Within r2SCAN on HSE06 geometries, Ge on N's site in wurtzite AlN (P63mc) (charge +2, spin 3/2, about C3v symmetry, nucleus: Al with 3 N at 1.84 Å and 1 Ge at 2.40 Å, 2.4 Å from the atom with the most spin, mean of 3 alike) is found to have a ²⁷Al quadrupolar coupling constant of 16.3 MHz and a spin-up minus spin-down electron count in the atom's Voronoi cell of 0.157 electrons. Arsenic replacing aluminum in corundum (aluminum oxide) (charge -1, spin 1/2, about C3 symmetry, nucleus: Al with 6 O at 1.87 to 1.98 Å, 3.19 Å from the atom with the most spin) was studied in DD-PBE0 on HSE06 geometries, where its ²⁷Al quadrupolar coupling constant equals 2.36 MHz and its spin-up minus spin-down electron count in the atom's Voronoi cell equals 0.010 electrons.